Relaxed structures from a DFT study of Mn on Ga's site at the Ga core of the Frank partial of vacancy type in GaAs (F-43m)

They can include metastable forms and reference structures, such as a clean host or a free molecule. Learned potentials proposed many of the starting structures, and made any amorphous part.

The defect in the dipole's cell (As308Ga307Mn, charge +1, net moment 4.7 μB), relaxed in r2SCAN:
616
Lattice="21.3215 -21.2769 -1.8854 20.0624 21.2769 1.9412 0 0 16.0337" pbc="T T T"
As 23.962 -11.882 0.05
Ga 26.28 -11.052 0.026
As 26.276 -8.595 0.03
Ga 28.521 -7.632 0
As 33.075 -7.446 0.039
Ga 7.863 -6.637 0.043
Ga 35.286 -6.225 0.04
As 28.467 -5.225 0.007
Ga 24.001 -4.547 0.039
As 7.914 -4.169 0.032
Ga 10.277 -3.614 -0.031
Ga 3.349 -2.957 0.03
Ga 37.614 -2.868 0.04
As 24.114 -2.113 0.039
Ga 26.38 -1.223 0.018
As 3.496 -0.472 0.042
As 37.701 -0.359 0.05
As 19.104 -18.345 0.091
Ga 21.488 -17.584 0.093
As 21.58 -15.12 0.073
Ga 23.936 -14.345 0.059
Ga 16.949 -14.096 0.078
As 17 -11.63 0.071
Ga 19.347 -10.948 0.066
Ga 12.431 -10.399 0.078
As 19.374 -8.498 0.064
As 12.443 -7.943 0.091
Ga 21.697 -7.757 0.053
Ga 14.814 -7.387 0.06
As 21.701 -5.311 0.054
As 14.845 -4.955 0.063
Ga 17.192 -4.324 0.069
Ga 30.534 -3.952 0.052
As 35.279 -3.733 0.07
As 17.25 -1.905 0.093
Ga 29.567 -1.716 0.053
Ga 19.567 -1.17 0.07
Ga 12.704 -0.593 0.096
Ga 14.958 2.123 0.22
As 12.604 1.738 0.871
Ga 9.47 7.567 1.786
As 7.359 6.181 1.938
As 14.092 7.664 1.924
As 9.532 10.025 1.874
Ga 11.682 11.339 1.912
Ga 27.454 -14.298 2.034
As 27.465 -11.798 2.039
Ga 29.675 -10.639 2.012
As 29.733 -8.183 2.029
Ga 25.141 -7.778 2.038
Ga 31.846 -6.812 2.04
As 25.133 -5.327 2.042
Ga 27.39 -4.405 2.023
As 31.863 -4.331 2.037
As 4.504 -3.834 2.032
Ga 6.891 -3.165 2.034
Mn 33.974 -2.828 2.048
As 27.728 -1.974 2.029
Ga 23.007 -1.248 2.048
As 7.172 -0.652 2.023
As 34.073 -0.215 2.039
Ga 4.81 0.316 2.021
Ga 31.922 1.045 2.028
As 22.999 1.179 2.044
Ga 25.308 1.951 2.028
As 4.968 2.817 2.01
As 32.153 3.52 2.02
Ga 7.373 3.605 2.017
Ga 34.548 4.044 2.024
As 25.31 4.36 2.02
As 18.54 4.526 2.045
Ga 27.659 4.922 2.017
Ga 20.829 5.306 2.025
As 34.654 6.531 2.013
As 27.728 7.359 2.003
As 20.847 7.744 1.993
Ga 30.107 7.869 2.006
Ga 23.162 8.483 1.994
Ga 16.339 8.592 1.963
As 30.123 10.327 1.999
As 23.187 10.925 1.981
As 16.306 11.03 1.951
Ga 25.527 11.606 1.987
Ga 18.612 11.873 1.963
As 25.561 14.053 1.977
As 18.633 14.327 1.956
Ga 20.973 15.108 1.965
As 21.042 17.566 1.959
As 22.678 -18.41 2.102
Ga 17.945 -17.48 2.094
As 25.115 -15.152 2.067
As 18.066 -15.003 2.081
Ga 20.425 -14.277 2.078
As 20.476 -11.814 2.069
As 13.545 -11.329 2.072
Ga 22.811 -11.051 2.056
Ga 15.9 -10.714 2.075
As 22.832 -8.592 2.054
As 15.919 -8.263 2.076
As 8.957 -7.562 2.055
Ga 18.268 -7.621 2.069
Ga 11.308 -6.958 2.065
As 18.291 -5.184 2.074
As 11.324 -4.474 2.071
Ga 20.607 -4.453 2.061
Ga 13.734 -4.112 2.068
As 20.697 -2.018 2.064
As 13.709 -1.717 2.077
Ga 16.087 -1.07 2.084
Ga 38.943 0.446 2.051
As 16.26 1.322 2.096
Ga 18.528 2.097 2.063
Ga 13.992 5.268 2.128
As 11.569 4.747 2.538
As 12.748 1.501 3.388
As 10.849 6.883 3.663
Ga 12.894 8.285 3.906
As 12.893 10.721 3.923
As 15.141 14.261 3.943
As 17.49 17.607 3.948
As 19.966 20.875 3.948
Ga 26.267 -11.051 4.045
As 26.267 -8.593 4.048
As 12.445 -7.932 4.046
Ga 28.496 -7.598 4.029
As 33.08 -7.459 4.034
As 28.454 -5.202 4.048
Ga 30.533 -3.95 4.019
As 35.281 -3.735 4.029
Ga 3.349 -2.96 4.027
Ga 29.566 -1.715 4
Ga 26.381 -1.229 4.046
As 3.501 -0.476 4
Ga 1.159 0.393 3.995
As 30.561 0.487 4.025
Ga 35.362 0.558 4.018
As 26.416 1.151 4.041
Ga 21.869 2.019 4.048
Ga 15.042 2.119 4.031
As 8.554 2.613 4.046
As 35.628 3.079 4.039
Ga 3.745 3.647 3.995
As 28.745 4.11 4.041
As 21.92 4.453 4.036
Ga 31.13 4.495 4.042
Ga 24.228 5.193 4.039
Ga 17.435 5.352 4.047
As 31.211 6.951 4.02
Ga 33.579 7.487 4.02
As 24.275 7.623 3.999
As 17.44 7.783 3.987
Ga 26.616 8.275 3.986
Ga 19.737 8.592 3.997
As 26.643 10.711 3.985
As 19.748 11.038 3.975
Ga 29.017 11.255 4
Ga 15.133 11.791 3.952
Ga 22.074 11.801 3.982
As 22.118 14.256 3.972
Ga 24.47 14.97 3.982
Ga 17.458 15.141 3.956
Ga 19.858 18.397 3.957
As 19.108 -18.345 4.101
Ga 21.492 -17.588 4.106
As 21.579 -15.123 4.085
Ga 23.933 -14.349 4.075
Ga 16.946 -14.106 4.084
As 23.955 -11.884 4.064
As 16.999 -11.639 4.077
Ga 19.345 -10.952 4.074
Ga 12.437 -10.388 4.061
As 19.375 -8.501 4.072
Ga 21.698 -7.76 4.061
Ga 14.813 -7.368 4.086
Ga 7.856 -6.633 4.059
Ga 35.288 -6.228 4.068
As 21.704 -5.314 4.063
As 14.836 -4.93 4.096
Ga 24.004 -4.55 4.05
Ga 17.189 -4.321 4.079
As 7.899 -4.161 4.063
Ga 37.615 -2.868 4.077
As 24.115 -2.116 4.054
As 17.251 -1.902 4.07
Ga 19.567 -1.164 4.058
Ga 12.709 -0.785 4.136
As 37.7 -0.358 4.051
Ga 8.246 0.112 4.147
As 19.568 1.266 4.093
As 15.171 4.514 4.089
Ga 10.267 -3.638 4.177
Ga 11.027 3.092 4.251
As 10.354 -1.221 4.815
Ga 28.639 1.812 4.796
Ga 9.555 7.324 5.786
As 9.598 9.873 5.83
As 7.346 6.144 5.901
As 13.994 7.534 5.94
Ga 11.682 11.317 5.925
Ga 27.49 -14.316 6.047
As 27.485 -11.81 6.036
Ga 29.712 -10.675 5.953
As 29.768 -8.197 6.001
Ga 31.885 -6.791 6.029
As 31.885 -4.263 6.031
As 4.468 -3.849 6.04
Ga 34.118 -2.967 6.033
As 27.752 -1.965 6.043
As 34.147 -0.337 6.035
Ga 4.664 0.336 6.03
Ga 38.954 0.448 6.049
Ga 31.957 0.861 6.033
As 22.954 1.167 6.049
Ga 25.235 1.911 6.034
As 4.951 2.819 5.999
As 32.16 3.412 6.026
Ga 7.373 3.597 6.018
Ga 34.532 4.032 6.039
As 25.348 4.341 6.026
Ga 27.68 5.055 6.021
Ga 20.813 5.295 6.041
As 34.648 6.519 6.029
As 27.714 7.455 6.01
As 20.859 7.736 5.998
Ga 30.11 7.889 6.018
Ga 16.252 8.525 5.98
Ga 23.171 8.484 6.001
As 30.13 10.343 6.009
As 23.189 10.924 5.988
As 16.282 10.985 5.96
Ga 25.533 11.587 5.995
Ga 18.591 11.851 5.974
As 25.561 14.04 5.989
As 18.624 14.311 5.962
Ga 20.965 15.099 5.972
As 21.04 17.56 5.96
As 22.691 -18.408 6.114
Ga 17.937 -17.493 6.101
As 25.135 -15.152 6.075
As 18.058 -15.011 6.091
Ga 20.418 -14.281 6.086
As 20.472 -11.817 6.079
As 13.533 -11.31 6.08
Ga 22.806 -11.05 6.068
Ga 15.897 -10.729 6.081
As 22.83 -8.591 6.067
As 15.92 -8.283 6.078
Ga 25.137 -7.773 6.053
As 8.971 -7.569 6.061
Ga 18.265 -7.628 6.077
Ga 11.357 -7.088 6.078
As 25.129 -5.321 6.061
As 18.286 -5.192 6.08
As 11.409 -4.661 6.084
Ga 20.601 -4.46 6.067
Ga 27.381 -4.389 6.054
Ga 13.744 -4.006 6.102
Ga 6.833 -3.165 6.064
As 20.668 -2.027 6.07
As 13.859 -1.563 6.144
Ga 22.982 -1.259 6.055
Ga 16.208 -1.027 6.09
As 6.924 -0.636 6.084
As 16.06 1.376 6.137
Ga 18.393 2.112 6.08
As 18.512 4.537 6.07
Ga 13.894 5.082 6.075
As 12.107 3.439 6.385
As 10.384 -1.185 7.344
Ga 28.63 1.821 7.269
As 10.703 6.862 7.843
Ga 12.824 8.204 7.937
As 12.874 10.67 7.934
Ga 26.283 -11.048 8.044
As 26.284 -8.59 8.049
Ga 28.531 -7.626 8.019
As 33.069 -7.448 8.045
As 28.501 -5.216 8.037
As 7.915 -4.168 8.048
Ga 30.556 -3.906 8.039
Ga 10.277 -3.614 7.985
Ga 3.355 -2.956 8.048
Ga 29.547 -1.703 8.048
Ga 26.375 -1.225 8.036
Ga 8.333 0.207 7.964
Ga 1.158 0.396 8.033
As 30.55 0.489 8.035
As 26.412 1.155 8.03
As 8.585 2.821 8.046
As 35.619 3.045 8.039
Ga 3.767 3.649 8.005
As 28.743 4.119 8.01
As 21.927 4.451 8.04
Ga 31.134 4.476 8.015
Ga 24.232 5.191 8.013
As 31.212 6.939 8.018
Ga 33.573 7.499 8.026
As 24.272 7.622 8.011
As 17.449 7.782 7.981
Ga 26.614 8.272 8.03
Ga 19.744 8.588 7.991
As 26.639 10.706 8.01
As 19.749 11.033 7.979
Ga 29.011 11.252 8.011
Ga 15.116 11.76 7.96
Ga 22.074 11.796 7.989
As 15.144 14.236 7.953
As 22.11 14.248 7.979
Ga 24.458 14.96 7.986
Ga 17.462 15.131 7.965
As 17.515 17.601 7.958
Ga 19.881 18.401 7.968
As 19.993 20.879 7.956
As 19.106 -18.344 8.108
Ga 21.492 -17.583 8.11
As 21.581 -15.12 8.09
Ga 23.937 -14.343 8.076
Ga 16.946 -14.104 8.095
As 23.965 -11.879 8.067
As 16.997 -11.637 8.088
Ga 19.344 -10.952 8.083
Ga 12.429 -10.399 8.095
As 19.372 -8.501 8.082
As 12.442 -7.943 8.107
Ga 21.694 -7.759 8.071
Ga 14.813 -7.388 8.077
Ga 7.863 -6.636 8.06
Ga 35.282 -6.257 8.066
As 21.697 -5.313 8.074
As 14.844 -4.956 8.079
Ga 23.996 -4.548 8.062
Ga 17.19 -4.324 8.086
As 35.281 -3.735 8.074
Ga 37.643 -2.854 8.07
As 24.11 -2.114 8.057
As 17.249 -1.906 8.109
Ga 19.566 -1.17 8.086
Ga 12.704 -0.592 8.113
As 3.497 -0.472 8.059
As 37.713 -0.356 8.064
Ga 35.364 0.511 8.052
As 19.573 1.26 8.054
Ga 21.872 2.017 8.054
As 15.113 4.528 8.118
Ga 17.391 5.354 8.079
Ga 14.957 2.123 8.236
Ga 10.725 4.355 8.161
As 12.604 1.739 8.888
Ga 9.47 7.566 9.804
As 14.093 7.662 9.94
As 9.531 10.025 9.89
Ga 11.681 11.334 9.928
Ga 29.683 -10.629 10.029
As 29.755 -8.165 10.045
Ga 27.4 -4.398 10.039
As 4.509 -3.835 10.049
As 27.732 -1.967 10.045
As 7.173 -0.652 10.04
Ga 4.811 0.316 10.038
Ga 31.89 0.985 10.046
Ga 25.305 1.951 10.045
As 4.969 2.818 10.027
As 32.161 3.472 10.037
Ga 7.374 3.605 10.035
Ga 34.547 4.028 10.041
As 25.308 4.36 10.037
Ga 27.656 4.923 10.034
Ga 20.829 5.305 10.041
As 7.359 6.181 9.955
As 34.65 6.518 10.03
As 27.727 7.359 10.019
As 20.847 7.743 10.008
Ga 30.107 7.864 10.023
Ga 23.162 8.482 10.011
Ga 16.342 8.586 9.981
As 30.123 10.324 10.015
As 23.188 10.924 9.997
As 16.311 11.023 9.968
Ga 25.528 11.606 10.003
Ga 18.616 11.869 9.981
As 25.562 14.053 9.993
As 18.639 14.322 9.972
Ga 20.978 15.106 9.983
As 21.05 17.564 9.977
As 22.68 -18.408 10.119
Ga 17.94 -17.494 10.112
As 25.117 -15.15 10.084
As 18.062 -15.013 10.098
Ga 20.422 -14.281 10.095
Ga 27.457 -14.294 10.05
As 20.475 -11.817 10.086
As 27.471 -11.792 10.056
As 13.543 -11.331 10.087
Ga 22.811 -11.051 10.073
Ga 15.898 -10.716 10.091
As 22.834 -8.592 10.071
As 15.918 -8.264 10.092
Ga 25.143 -7.776 10.055
As 8.957 -7.562 10.071
Ga 18.266 -7.623 10.086
Ga 11.307 -6.957 10.082
Ga 31.887 -6.794 10.057
As 25.142 -5.324 10.059
As 18.287 -5.185 10.091
As 11.323 -4.474 10.088
Ga 20.601 -4.453 10.078
As 31.882 -4.267 10.054
Ga 13.733 -4.112 10.085
Ga 6.895 -3.165 10.051
Ga 34.066 -2.93 10.063
As 20.694 -2.018 10.081
As 13.709 -1.717 10.093
Ga 23.003 -1.246 10.064
Ga 16.086 -1.07 10.101
As 34.078 -0.306 10.057
Ga 38.95 0.451 10.068
As 22.996 1.18 10.06
As 16.26 1.323 10.113
Ga 18.529 2.096 10.079
As 18.54 4.525 10.06
Ga 13.992 5.267 10.145
As 11.57 4.746 10.554
As 12.748 1.501 11.405
As 10.85 6.882 11.679
Ga 12.895 8.282 11.923
As 12.892 10.719 11.94
Ga 28.507 -7.592 12.042
Ga 3.355 -2.96 12.043
Ga 29.546 -1.702 12.04
As 3.502 -0.476 12.017
Ga 1.16 0.395 12.014
Ga 15.042 2.118 12.048
As 35.62 3.048 12.049
Ga 3.748 3.649 12.012
As 31.212 6.937 12.032
Ga 33.577 7.485 12.035
As 24.274 7.623 12.016
As 17.442 7.778 12.004
Ga 26.615 8.275 12.002
Ga 19.739 8.589 12.014
As 26.642 10.71 12.002
As 19.751 11.035 11.992
Ga 29.016 11.255 12.015
Ga 15.136 11.776 11.969
Ga 22.077 11.799 11.999
As 15.149 14.249 11.96
As 22.121 14.254 11.989
Ga 24.474 14.97 11.999
Ga 17.469 15.131 11.973
As 17.505 17.599 11.965
Ga 19.873 18.399 11.974
As 19.97 20.876 11.965
As 19.108 -18.345 12.12
Ga 21.493 -17.587 12.124
As 21.58 -15.122 12.102
Ga 23.934 -14.347 12.091
Ga 16.946 -14.106 12.1
As 23.958 -11.881 12.08
As 16.999 -11.639 12.092
Ga 19.345 -10.952 12.09
Ga 26.271 -11.047 12.061
Ga 12.437 -10.387 12.077
As 26.276 -8.587 12.062
As 19.374 -8.501 12.088
As 12.445 -7.932 12.062
Ga 21.697 -7.76 12.076
As 33.074 -7.461 12.061
Ga 14.812 -7.368 12.102
Ga 7.857 -6.633 12.076
Ga 35.283 -6.259 12.075
As 21.701 -5.314 12.077
As 28.488 -5.193 12.051
As 14.835 -4.93 12.113
Ga 24.001 -4.549 12.061
Ga 17.187 -4.321 12.096
As 7.9 -4.161 12.081
Ga 30.555 -3.904 12.066
As 35.281 -3.735 12.058
Ga 37.642 -2.852 12.081
As 24.111 -2.116 12.07
As 17.25 -1.902 12.087
Ga 19.566 -1.163 12.075
Ga 26.377 -1.23 12.062
As 37.712 -0.354 12.072
As 30.551 0.489 12.057
Ga 35.363 0.513 12.063
As 26.412 1.15 12.058
As 19.568 1.266 12.11
Ga 21.868 2.02 12.066
As 8.555 2.613 12.063
As 28.744 4.113 12.057
As 15.171 4.513 12.106
As 21.919 4.453 12.053
Ga 31.133 4.476 12.055
Ga 24.227 5.192 12.056
Ga 17.436 5.348 12.064
Ga 10.267 -3.639 12.195
Ga 12.709 -0.785 12.153
Ga 8.246 0.112 12.165
Ga 11.027 3.091 12.268
As 10.354 -1.221 12.833
Ga 28.63 1.82 12.815
Ga 9.555 7.323 13.802
As 9.597 9.873 13.848
As 7.346 6.144 13.917
Ga 11.681 11.311 13.942
Ga 29.712 -10.675 13.973
As 29.767 -8.197 14.019
Ga 27.382 -4.389 14.049
Ga 4.664 0.337 14.047
As 4.951 2.819 14.016
As 32.16 3.412 14.049
Ga 7.373 3.597 14.034
Ga 34.532 4.032 14.048
As 25.348 4.341 14.042
Ga 27.68 5.055 14.039
As 34.648 6.519 14.04
As 13.995 7.532 13.957
As 27.714 7.456 14.027
As 20.859 7.735 14.016
Ga 30.11 7.89 14.027
Ga 16.254 8.519 13.997
Ga 23.172 8.483 14.018
As 30.13 10.343 14.022
As 23.19 10.923 14.006
As 16.286 10.977 13.977
Ga 25.534 11.587 14.012
Ga 18.594 11.847 13.991
As 25.562 14.039 14.007
As 18.628 14.307 13.98
Ga 20.97 15.098 13.988
As 21.048 17.559 13.977
As 22.69 -18.408 14.132
Ga 17.943 -17.479 14.119
As 25.134 -15.152 14.092
As 18.063 -15.001 14.108
Ga 20.421 -14.276 14.103
Ga 27.49 -14.316 14.064
As 20.475 -11.812 14.095
As 27.485 -11.81 14.052
As 13.535 -11.308 14.094
Ga 22.808 -11.047 14.083
Ga 15.898 -10.727 14.096
As 22.831 -8.589 14.081
As 15.92 -8.281 14.094
Ga 25.138 -7.772 14.065
As 8.971 -7.569 14.078
Ga 18.266 -7.627 14.093
Ga 11.357 -7.088 14.095
Ga 31.885 -6.792 14.065
As 25.13 -5.321 14.065
As 18.286 -5.191 14.096
As 11.409 -4.661 14.102
Ga 20.601 -4.46 14.083
As 31.885 -4.264 14.073
Ga 13.745 -4.007 14.119
As 4.468 -3.849 14.059
Ga 6.833 -3.166 14.082
Ga 34.117 -2.967 14.092
As 20.668 -2.026 14.087
As 27.752 -1.965 14.06
Ga 22.983 -1.259 14.072
Ga 16.209 -1.028 14.108
As 6.924 -0.636 14.101
As 34.147 -0.337 14.078
Ga 38.954 0.448 14.086
Ga 31.957 0.861 14.061
As 22.954 1.168 14.067
Ga 25.235 1.911 14.052
Ga 18.393 2.111 14.099
As 18.512 4.537 14.089
Ga 13.895 5.081 14.093
Ga 20.814 5.295 14.059
As 13.859 -1.563 14.161
As 16.06 1.375 14.154
As 12.107 3.438 14.402
Ga 28.639 1.815 15.288
As 10.384 -1.186 15.361
As 10.703 6.862 15.86
Ga 8.332 0.207 15.981
As 26.417 1.157 16.047
As 35.627 3.076 16.049
Ga 3.766 3.648 16.022
As 28.744 4.117 16.026
Ga 31.131 4.496 16.028
Ga 24.233 5.191 16.03
As 31.211 6.953 16.03
Ga 33.575 7.502 16.041
As 24.273 7.622 16.028
As 17.449 7.782 16
Ga 12.824 8.204 15.954
Ga 26.614 8.272 16.047
Ga 19.744 8.588 16.009
As 12.874 10.67 15.951
As 26.639 10.706 16.028
As 19.749 11.033 15.998
Ga 29.011 11.252 16.026
Ga 15.116 11.761 15.97
Ga 22.074 11.795 16.006
As 15.143 14.237 15.967
As 22.11 14.248 15.997
Ga 24.458 14.96 16.004
Ga 17.462 15.131 15.978
As 17.514 17.601 15.969
Ga 19.881 18.401 15.977
As 19.993 20.879 15.973
Ga 1.157 0.395 16.053
As 30.559 0.489 16.067
Ga 35.363 0.557 16.096
As 19.574 1.26 16.072
Ga 21.872 2.017 16.072
As 8.585 2.821 16.063
As 15.113 4.528 16.136
As 21.928 4.45 16.057
Ga 17.391 5.354 16.097
Ga 10.724 4.355 16.178
